DFT results

Nb1 Pd1 S2 (#166)
functional: r²SCAN
remark: doubtful
ħω_p,c: 1.902 eV
product of resistivity and electron mean free path along the c direction: 67.15 10⁻¹⁶ Ω m²

SrSi (R-3m)
functional: GGA-PBEsol
remark: doubtful
ħω_p,c: 1.734 eV

La1 Mg2 Si2 (#123)
functional: r²SCAN
remark: doubtful
ħω_p,c: 2.928 eV
product of resistivity and electron mean free path along the c direction: 36.50 10⁻¹⁶ Ω m²

BaLa (P-6m2), on the lattice of BaSr
functional: r²SCAN
remark: doubtful
ħω_p,c: 2.344 eV

O1 S1 Sc2 (#166)
functional: GGA-PBEsol
remark: doubtful
ħω_p,c: 1.207 eV
product of resistivity and electron mean free path along the c direction: 108.2 10⁻¹⁶ Ω m²

Ni1 Ta1 (#123), at the lattice parameters of TaPd
functional: r²SCAN
ħω_p,c: 5.432 eV
product of resistivity and electron mean free path, averaged over directions: 7.520 10⁻¹⁶ Ω m²
resistivity–mean free path product in the basal plane: 6.920 10⁻¹⁶ Ω m²
product of resistivity and electron mean free path along the c direction: 9.099 10⁻¹⁶ Ω m²

Rh1 Ti2 W1 (#123)
functional: r²SCAN
remark: doubtful
ħω_p,c: 4.154 eV

Ba1 Ge2 Sc1 Zn2 (#164)
functional: r²SCAN
remark: doubtful
ħω_p,c: 2.265 eV
product of resistivity and electron mean free path along the c direction: 35.60 10⁻¹⁶ Ω m²

Ag4 Hf1 Sc1 (#123)
functional: GGA-PBEsol
remark: doubtful
ħω_p,c: 1.878 eV
product of resistivity and electron mean free path along the c direction: 77.63 10⁻¹⁶ Ω m²

As2 Ba1 La1 Ni2 (#164)
functional: r²SCAN
remark: doubtful
ħω_p,c: 0.777 eV

TiIrCo2 (P4/mmm), on the lattice of TiIrPt2
functional: r²SCAN
remark: doubtful
ħω_p,c: 4.434 eV
product of resistivity and electron mean free path, averaged over directions: 13.00 10⁻¹⁶ Ω m²
resistivity–mean free path product in the basal plane: 15.76 10⁻¹⁶ Ω m²
product of resistivity and electron mean free path along the c direction: 9.620 10⁻¹⁶ Ω m²

Cu2 Mg1 Sr1 (#160)
functional: r²SCAN
remark: doubtful
ħω_p,c: 3.743 eV
product of resistivity and electron mean free path along the c direction: 21.58 10⁻¹⁶ Ω m²

Ag2 Sc1 Y3 (#123), at the lattice parameters of LaY3Ag2
functional: GGA-PBEsol
remark: doubtful
ħω_p,c: 1.692 eV

Ga1 In2 Te3 (#164), +1% isotropic strain within the (0001) plane
functional: GGA-PBEsol
remark: doubtful
ħω_p,c: 5.718 eV
strain energy per atom: 1.062 meV/atom

Au1 La2 Si2 Zn1 (#187)
functional: GGA-PBEsol
remark: doubtful: two programs disagree under PBEsol
ħω_p,c: 1.256 eV

Ag2 Al1 Sr1 (#166)
functional: GGA-PBEsol
remark: doubtful
ħω_p,c: 3.635 eV
product of resistivity and electron mean free path along the c direction: 24.80 10⁻¹⁶ Ω m²

Mo4 Pt1 (#166)
functional: GGA-PBEsol
remark: doubtful
ħω_p,c: 5.260 eV

Pd1 Pt1 Ti1 Zn1 (#119), at the lattice parameters of ScPtPdZn
functional: GGA-PBEsol
remark: doubtful: two programs disagree under PBEsol
ħω_p,c: 2.045 eV
product of resistivity and electron mean free path along the c direction: 34.27 10⁻¹⁶ Ω m²

B1 Cu2 La1 Zn2 (#123)
functional: r²SCAN
remark: doubtful
ħω_p,c: 2.828 eV
product of resistivity and electron mean free path along the c direction: 23.51 10⁻¹⁶ Ω m²

In1 N1 Zn2 (#166)
functional: GGA-PBEsol
remark: doubtful
ħω_p,c: 4.141 eV
product of resistivity and electron mean free path along the c direction: 15.56 10⁻¹⁶ Ω m²

V2In (I4/mmm)
functional: r²SCAN
remark: doubtful
ħω_p,c: 2.176 eV
product of resistivity and electron mean free path along the c direction: 47.07 10⁻¹⁶ Ω m²

Cu1 Ni2 Ta1 (#119)
functional: GGA-PBEsol
remark: doubtful
ħω_p,c: 1.894 eV

La2CuAl3 (P3m1)
functional: GGA-PBEsol
remark: doubtful
ħω_p,c: 2.357 eV

S1 Sc2 Se1 (#166)
functional: GGA-PBEsol
ħω_p,c: 2.783 eV
product of resistivity and electron mean free path, averaged over directions: 16.02 10⁻¹⁶ Ω m²
resistivity–mean free path product in the basal plane: 13.06 10⁻¹⁶ Ω m²
product of resistivity and electron mean free path along the c direction: 29.34 10⁻¹⁶ Ω m²
ΔE (vs. R3m phase): 14.70 meV/atom
polycrystalline Poisson's ratio ν (Hill average): 0.281

AlB2-type TiB2
functional: GGA-PBEsol
remark: doubtful
ħω_p,c: 3.365 eV

As1 Ga3 N1 P1 (#156), P = 15 GPa
functional: GGA-PBEsol
remark: doubtful
ħω_p,c: 1.365 eV
product of resistivity and electron mean free path along the c direction: 127.7 10⁻¹⁶ Ω m²

Cu2 Sr1 Zn2 Zr1 (#164)
functional: GGA-PBEsol
remark: doubtful
ħω_p,c: 1.897 eV
product of resistivity and electron mean free path along the c direction: 50.33 10⁻¹⁶ Ω m²

Au2 Sr1 Zn2 (#139)
functional: GGA-PBEsol
remark: doubtful
ħω_p,c: 5.051 eV

Ba2 Na1 Sr1 (#99)
functional: r²SCAN
remark: doubtful
ħω_p,c: 1.565 eV

Ti2PtN (R-3m)
functional: GGA-PBEsol
remark: doubtful
ħω_p,c: 2.243 eV

C1 Ga1 V2 (#166)
functional: GGA-PBEsol
ħω_p,c: 4.178 eV
product of resistivity and electron mean free path, averaged over directions: 11.83 10⁻¹⁶ Ω m²
resistivity–mean free path product in the basal plane: 12.11 10⁻¹⁶ Ω m²
product of resistivity and electron mean free path along the c direction: 11.31 10⁻¹⁶ Ω m²
ΔE (vs. R3m phase): 60.05 meV/atom
polycrystalline Poisson's ratio ν (Hill average): 0.271

SrLiO2 (P4/mmm)
functional: GGA-PBEsol
remark: doubtful
ħω_p,c: 0.713 eV
product of resistivity and electron mean free path along the c direction: 128.0 10⁻¹⁶ Ω m²